DFT results

| crystal | symmetry | system | functional | remark | result |
|---|---|---|---|---|---|
| trigonal HfMoN$_{2}$ | P-3m1 | - | PET-OMat-S (machine-learned potential) | - | second-order elastic constant C$_{44}$ 192.1 GPa; ν (Hill average) 0.262; polycrystalline longitudinal sound velocity 6.501 km/s; transverse sound velocity v$_{t}$ of the polycrystalline aggregate 3.693 km/s; Debye temperature from elastic wave velocities 549.0 K |
| tetragonal Ba$_{2}$TiSnO$_{6}$ | P4/mmm | under biaxial strain of -1% in the (110) plane | SCAN | - | calculated minimum direct band gap 3.271 eV |
| TiAs | Fm-3m | -4.5% biaxial strain in the (001) plane | DFT-PBE | without LO-TO splitting | highest-frequency Γ mode without LO–TO splitting 342 cm-1 |
| tetragonal Lu$_{6}$ZnSnC$_{2}$ | P4/mmm | - | DFT-PBEsol | - | volume per atom 20.6 Å^3/atom |
| trigonal ZrSSe | P3m1 | - | optB88-vdW | - | E$_{f}$ -1.68 eV atom⁻¹ |
| trigonal InSc$_{2}$N$_{3}$ | P-3m1 | - | SevenNet-0 (machine-learned potential) | - | volume per atom 11.9 Å^3/atom |
| monoclinic ordered Ge$_{1.5}$Si$_{1.5}$N$_{4}$ | C2 | - | HSE06@PBE | - | calculated minimum direct band gap 4.455 eV |
| TlPbI3 | Pm-3m | at 2 GPa | PET-MAD-S 1.6 (machine-learned potential) | without LO-TO splitting | highest-frequency Γ mode without LO–TO splitting 125 cm-1 |
| hexagonal IrCu | P6$_{3}$/mmc | - | SevenNet-l3i5 (machine-learned potential) | - | E$_{f}$ 0.13 eV atom⁻¹ |
| trigonal ordered HgS$_{0.5}$Te$_{0.5}$ | P3m1 | - | DFT-PBEsol | - | volumetric mass density 7.768 g/cm3; nearest-neighbor distance averaged over all atoms 2.621 Å; lattice parameter a 4.383 Å; c lattice constant 7.206 Å; average distance from the Hg site to its 4 nearest neighbors 2.695 Å |
| rhombohedral PbRhAs$_{2}$ | R3m | under 4 GPa | DFT-PBEsol | - | volume per atom 23.7 Å^3/atom |
| tetragonal W$_{2}$Nb | I4/mmm | lattice parameters set to W$_{2}$Mo values | DFT-PBEsol | - | nearest-neighbor distance averaged over all atoms 2.710 Å; average distance from the Nb site to its 8 nearest neighbors 2.738 Å |
| tetragonal Ba$_{2}$TiTaO$_{6}$ | P4/mmm | - | rev-vdW-DF2 | - | average DOS within approximately ±0.2 eV of the Fermi level 0.235 states/eV per atom |
| germanium monoselenide | - | isolated sheet, +1.5% in-plane biaxial strain | hybrid DFT (HSE06) | - | calculated minimum direct band gap 1.669 eV |
| trigonal Mg$_{2}$PI | P3m1 | - | PBE+D3+SOC | - | electron band mass 0.34 m_0 |
| tetragonal Zn$_{3}$SeTe$_{2}$ | I-4m2 | I-4m2 configuration | DFT-PBEsol | - | volume per atom 25.9 Å^3/atom |
| MgBiSbSe4 | C2/m | -1% uniaxial strain along [100] | DFT-PBE | - | E$_{strained}$ − E$_{unstrained}$ 0.377 meV/atom; axial stress under uniaxial loading (tensile positive) -0.409 GPa |
| cubic Li$_{2}$PtIn | F-43m | - | DFT-PBEsol | - | volume per atom 15.6 Å^3/atom |
| rhombohedral AuGaSeTe | R3m | - | SevenNet-0 (machine-learned potential) | - | volume per atom 28.7 Å^3/atom |
| HfVO4 | P21/c | - | DFT-PBEsol | - | lattice parameter a 5.544 Å; unit-cell parameter b 4.717 Å; c lattice constant 5.564 Å; volumetric mass density 7.298 g/cm3; nearest-neighbor distance averaged over all atoms 1.944 Å; β angle of the conventional unit cell 113.4 ° |
| orthorhombic Pb$_{2}$AsNbO$_{6}$ | Amm2 | - | DFT-PBE | doubtful | orientationally averaged effective hole mass (harmonic average) 0.510 m_0 |
| monoclinic Be$_{2}$NiMgAl$_{2}$ | Pm | under 12 GPa | DFT-PBE | - | volume per atom 12.1 Å^3/atom |
| hexagonal LaPtIn | P-62m | - | DFT-PBEsol | - | volume per atom 23.2 Å^3/atom |
| monoclinic HfNb$_{3}$Si$_{3}$Ge | Pm | - | WC | - | average DOS within approximately ±0.2 eV of the Fermi level 0.575 states/eV per atom |